Simulation summary

| compound | symmetry | case | theory | remark | result |
|---|---|---|---|---|---|
| Co | P63/mmc | free-standing 1.19 nm diameter [10-10] nanowire, 46 atoms per repeat | GGA-PBEsol | a lower magnetic state may have been missed | max. site magnetic moment 1.88 Bohr magnetons; minimum local magnetic moment (negative if antiparallel to the largest) 1.52 Bohr magnetons; sum of local magnetic moments per 46-atom cell 76.76 Bohr magnetons |
| Si(111) with each topmost Si atom capped by a single H | - | band of the Hf-N stretch of N bonded to two C and Hf (mixed with the rock of CH3 bonded to C; 2 modes per cell) at the reacting site after the step Si-H* + Hf(NEtMe)4 → Si-Hf(NEtMe)3* + HNEtMe, 1.2 nm² cell | GGA-PBEsol | the product may have lower forms | intensity-weighted band centre (harmonic) 568 cm-1 |